Calculated properties

Sc2Ti2O7(331) surface in Fd-3m, No. 227
functional: r2SCAN
surface energy σ: 1.0 J/m2

AuSiP(11-20) surface in R3m, No. 160
functional: r2SCAN
surface energy σ: 0.9 J/m2

TiNbRe2(110) surface in Fm-3m, No. 225
functional: r2SCAN
surface energy σ: 3.1 J/m2

Hf6C in P-31m, (11-21) surface
functional: r2SCAN
surface energy σ: 2.1 J/m2

KAu4Sn2(310) surface in I-4c2, No. 120
functional: r2SCAN
surface energy σ: 0.5 J/m2

TaMo(001) surface in Cmmm, No. 65
functional: r2SCAN
surface energy σ: 2.9 J/m2

ZrFeIr(103) surface in Imma, No. 74
functional: r2SCAN
surface energy σ: 2.5 J/m2

Bi3InTa4O16(110) surface in P2, No. 3
functional: r2SCAN
remark: perhaps lowered by a distortion
surface energy σ: 0.9 J/m2

α-BaCu2S2(111) surface
functional: r2SCAN+rVV10
surface energy σ: 0.8 J/m2

SrBe2P2(102) surface in I4/mmm, No. 139
functional: r2SCAN
surface energy σ: 0.6 J/m2

C15 YIr2(111) surface
functional: r2SCAN+rVV10
surface energy σ: 2.5 J/m2

CaAgSb in Pnma, (101) surface
functional: r2SCAN
surface energy σ: 0.7 J/m2